Ca2PI(0001)/Bi2Te2Se(0001) stack
functional: r²SCAN+rVV10 with HSE06 band edges
valence-band edge of Ca2PI above that of Bi2Te2Se: -0.107 eV
conduction-band edge of Ca2PI above that of Bi2Te2Se: 1.92 eV

Cs2HgO2(001) on a Mg2Ge(110) substrate, lattice match 3
functional: r²SCAN+rVV10
ideal work of separation: 0.165 J/m2
shortest interatomic distance across the interface: 4.02 Å
interface dipole: -0.766 eV

Tm2O3(110) on a BeSe(110) substrate
functional: r²SCAN+rVV10
ideal work of separation: 1.92 J/m2
shortest interatomic distance across the interface: 1.54 Å
interface dipole: -3.15 eV

SrBi2O4(100) covered by W5Si3(110)
functional: r²SCAN+rVV10 with HSE06 band edges
remark: this method failed a lab check: a barrier's change between two metals on one substrate
n-type SBH: 0.589 eV
p-type SBH: 2.94 eV

Im-3m Ta(100) on P42/mnm RuIn3(100)
functional: r²SCAN+rVV10 with HSE06 band edges
remark: this method failed a lab check: a barrier's change between two metals on one substrate
n-type SBH: 0.244 eV
p-type SBH: 0.315 eV

Gd2Sn2O7(110) on a PbSe(110) substrate
functional: r²SCAN+rVV10
ideal work of separation: 0.520 J/m2
shortest interatomic distance across the interface: 2.22 Å
interface dipole: -0.0595 eV

PbBrF(001)/BaSnO3(100) stack
functional: r²SCAN+rVV10 with HSE06 band edges
valence-band edge of PbBrF above that of BaSnO3: -1.64 eV
conduction-band edge of PbBrF above that of BaSnO3: -0.965 eV

BAs(110) covered by W5Si3(110)
functional: r²SCAN+rVV10 with HSE06 band edges
remark: this method failed a lab check: a barrier's change between two metals on one substrate
n-type SBH: 0.860 eV
p-type SBH: 0.895 eV

rhombohedral InSe(0001) on a Lu2Si2O7(010) substrate
functional: r²SCAN+rVV10
ideal work of separation: 0.441 J/m2
shortest interatomic distance across the interface: 3.05 Å
interface dipole: 0.0323 eV

Fe(100) on a Cr3C2(001) substrate
functional: r²SCAN+rVV10
shortest interatomic distance across the interface: 2.12 Å

Ca3WO6(010) covered by HfIr3(110)
functional: r²SCAN+rVV10 with HSE06 band edges
remark: this method failed a lab check: a barrier's change between two metals on one substrate
n-type SBH: 1.01 eV
p-type SBH: 3.61 eV

AlSb(110)/Si2CN4(100) stack
functional: r²SCAN+rVV10 with HSE06 band edges
valence-band edge of AlSb above that of Si2CN4: 1.75 eV
conduction-band edge of AlSb above that of Si2CN4: -2.47 eV

RbYS2(10-14)/BaSnO3(110) stack
functional: r²SCAN+rVV10 with HSE06 band edges
valence-band edge of RbYS2 above that of BaSnO3: 2.23 eV
conduction-band edge of RbYS2 above that of BaSnO3: 2.87 eV

YSi(111) on an Ag2SO4(011) substrate, lattice match 2
functional: r²SCAN+rVV10
shortest interatomic distance across the interface: 2.35 Å
interface dipole: -0.341 eV

β-Al0.25In0.25Ga1.5O3–β-(In0.125Ga0.875)2O3 heterointerface on β-Ga2O3(−201)
functional: a dielectric-dependent hybrid + SOC
conduction-band edge of β-(In0.125Ga0.875)2O3 above that of β-Al0.25In0.25Ga1.5O3: -0.155 eV
computed band gap Eg of β-Al0.25In0.25Ga1.5O3: 5.05 eV
computed band gap Eg of β-(In0.125Ga0.875)2O3: 4.87 eV

amorphous ZrO2 with a BiHf overlayer
functional: r2SCAN meta-GGA
remark: a learned potential made the glass
Φm,vac (separated metal slab): 3.72 eV
work per unit area to separate the interface without relaxation: 1.83 J/m2

Sn(110) on a La2Hf2O7(110) substrate, lattice match 2
functional: r²SCAN+rVV10
remark: this method failed a lab check: work of separation
ideal work of separation: 0.687 J/m2

Li(100) on a Ta(100) substrate, lattice match 3
functional: r²SCAN+rVV10
ideal work of separation: 1.69 J/m2
shortest interatomic distance across the interface: 2.83 Å
ΔΦ (Li relative to Ta): -0.882 eV

PrOs2Si2 (001) [I4/mmm]
functional: r2SCAN meta-GGA
work function: 2.1 eV

KTaO3–PbHf0.75Ge0.25O3 heterointerface on PbHf0.75Ge0.25O3(001)
functional: a dielectric-dependent hybrid + SOC
valence-band edge of KTaO3 above that of PbHf0.75Ge0.25O3: -0.801 eV
computed band gap Eg of KTaO3: 3.66 eV
computed band gap Eg of PbHf0.75Ge0.25O3: 3.19 eV

Ag3PO4(100)/BaSnO3(100) stack, lattice match 2
functional: r²SCAN+rVV10 with HSE06 band edges
valence-band edge of Ag3PO4 above that of BaSnO3: 0.816 eV
conduction-band edge of Ag3PO4 above that of BaSnO3: 0.000989 eV

AlGaN (Al content 12.5%)–GaN heterointerface on AlN(0001)
functional: HSE06 + SOC
conduction-band edge of GaN above that of Al0.125Ga0.875N: -0.143 eV
computed band gap Eg of Al0.125Ga0.875N: 3.58 eV
computed band gap Eg of GaN: 3.32 eV

Ag(110) on a CdAs2(110) substrate
functional: r²SCAN+rVV10
remark: this method failed a lab check: work of separation
ideal work of separation: 1.39 J/m2

cubic BN(100) covered by VN(100)
functional: r²SCAN+rVV10 with HSE06 band edges
remark: this method failed a lab check: a barrier's change between two metals on one substrate
n-type SBH: 4.20 eV
p-type SBH: 1.59 eV